Computed values

CrRh2Ir5 in I4/mmm by r²SCAN => mean spins by Hirshfeld partitioning (Cr) 2.21 μB
Ti2FeB2 in Cmmm by r²SCAN => mean spins by Hirshfeld partitioning (Fe) 1.38 μB
Ti3VIn2 in P-3m1 by r²SCAN => mean spins by Hirshfeld partitioning (V) 1.98 μB
Zr6FeZn2 in P-62m by r²SCAN => mean spins by Hirshfeld partitioning (Fe) 1.17 μB
Sc2MgCo2 in Immm by r²SCAN => mean spins by Hirshfeld partitioning (Co) 0.93 μB